S in place of Si at the interface of NiSi(212) on Si(001), 1.69×10¹⁴ per cm²; r²SCAN (remark: the contact is strongly strained; a lone dopant may differ; an idealized interface; this method failed its lab check); energy to transfer the dopant from the NiSi interior to the interface -1.14 eV